crystal, space group, theory, remark, energy relative to the I-42m order [meV/atom]
Ag2GeMgTe4, Ama2, DFT-HSE06, -, -5.180
In4SnSb2Se, Ama2, DFT-r2SCAN, -, 16.41
AsIn4Sb3, Amm2, optPBE-vdW, doubtful: it includes the strain energy of another functional's geometry, 6.522
As4Cd2GeSn, Aem2, DFT-PBEsol, -, -2.943
As4Ga2MgSi, Ama2, PET-OMAD-S (machine-learned potential), -, 36.95
AlCu2InSe4, Aem2, DFT-PBEsol, -, 29.47
AgCd2GaO4, C2, DFT (LDA), doubtful: it includes the strain energy of another functional's geometry, 17.50
Cl4Cu2Mg, C2, DFT-PBEsol, -, 0.022
AuCu2GeTe4, Ama2, DFT (LDA), doubtful: it includes the strain energy of another functional's geometry, 10.38
Cu2GeTe4Zn, Ama2, DFT-r2SCAN, -, 1.700
AgHg2InSe4, Ama2, DFT-PBEsol, -, 4.982